formula & symmetry & system & method & remark & isotropic hyperfine parameter a for ¹⁸³W [MHz] \\
\hline
HfZrO4 & Pc & W on Hf's site next to Y on Hf's site, polar orthorhombic phase, Hf and Zr in alternate (001) planes, charge -1, spin 1, about C1 symmetry, nucleus: W with 7 O at 2.03 to 2.29 Å, part of the defect and with the most spin & HSE06 hybrid DFT & transition-metal guests' couplings missed their lab check; much of the isotropic part may be the PAW potential's error; the PAW potential made test molecules' isotropic parts too large; the orbital term is left out, and may be large; the isotropic part lacks core polarization; in a test radical the isotropic part was over 25% off the all-electron value & -181 \\